Mg-Pd-Ni compound Mg5Pd4Ni in P4/mmm, No. 123
functional: HSE06
theoretical band-gap energy: 0.00 eV

Hf3Cu4Si4 in C2/m, Ga substituting for Si (3-fold site), 1 in 12
functional: r²SCAN
length of lattice vector a: 7.441 angstrom
lattice constant b: 12.96 angstrom
c lattice constant: 3.906 angstrom
average distance from the dopant site to its 3 nearest neighbors: 2.410 angstrom
volumetric strain based on volume per atom: 0.506 %

Y-Pt-Al compound Y2Pt6Al, (001)-oriented film, about 12 Å thick (on the ordered crystal's own axes), with Au for the outermost Pt
functional: r²SCAN
remark: doubtful
density of states N(E) averaged over approximately EF ± 0.2 eV: 0.468 states/eV per atom

AsBaMnPRh in C2221, No. 20
functional: PET-OMat-S (machine-learned potential)
bulk elastic modulus: 54 GPa

strontium molybdenum oxide SrMoO4 in Cmcm, No. 63
functional: HSE06
theoretical minimum direct energy gap: 5.645 eV

AsSb2Sn3 in I4/mmm, No. 139
functional: r2SCAN+SOC
theoretical band-gap energy: 0.00 eV

Ca2Pd6Sb in C2/m, Au substituting for Pd (10-fold site), 1 in 24
functional: HSE06
density of states N(E) averaged over approximately EF ± 0.4 eV: 0.375 states/eV per atom

Ba-Mg-La compound Ba3Mg4La in P4/mmm, No. 123
functional: PBEsol
volume: 36.5 Å^3/atom

hafnium cobalt germanide Hf2CoGe2 in P4/mbm, No. 127, (100) facet, 9.3 Å film
functional: HSE06
WF: 3.87 eV

chalcopyrite AgAlSe2, bismuth atom occupying a silver lattice site (Bi_{Ag}), 1 in 8
functional: HSE06
remark: doubtful
theoretical widest band gap in the vicinity of the Fermi level: 0.933 eV
observed: undoped AgAlSe2 (chalcopyrite, I-42d): band gap 2.55 eV

Ba2ZnAl in R3m, (11-20) surface, 4.5 Å film
functional: PET-MAD-S 1.6 (machine-learned potential)
E_surf: 0.50 J m-2

Zr-Co-Cu compound Zr3Co2Cu in P4/mmm, No. 123
functional: MACE-MPA-0 (machine-learned potential)
bulk elastic modulus: 120 GPa

Cr-Pd compound CrPd4 in I4/m, No. 87
functional: r²SCAN
remark: not the ground state
elastic stiffness constant C13: 153.2 GPa
elastic stiffness constant C33: 198.4 GPa
elastic stiffness constant C44: 64.93 GPa
maximum local spin moment: 3.494 μB
Poisson's ratio (Voigt–Reuss–Hill average): 0.376
longitudinal sound velocity vl (polycrystalline): 4.638 km/s

RhPt2Cu2Ni3 in C2/m
functional: MACE-MPA-0 (machine-learned potential)
arithmetic mean of the Voigt and Reuss shear moduli: 81.99 GPa
isotropic Young's modulus in the Voigt–Reuss–Hill (VRH) scheme: 216.4 GPa
ω_max(Γ) of the simulation cell: 252.9 cm^-1
RhPt2Cu5–RhPt2Ni5 mixing energy (I4/mmm endmembers as reference): 3.774 meV/atom
Poisson's ratio (Voigt–Reuss–Hill average): 0.320
longitudinal sound velocity vl (polycrystalline): 4.912 km/s

Sc3Au2Ga4 in C2/m, (001) surface, 21.9 Å film
functional: rev-vdW-DF2
WF: 4.26 eV

NpO5Se, nitrogen atom occupying an oxygen lattice site (N_{O}) (site 3 of 3) in a sheet, 10% N
functional: HSE06
theoretical energy separation between the highest filled and lowest empty states: 3.017 eV
net spin magnetic moment per cell: 1 μB
maximum local spin moment: 0.751 μB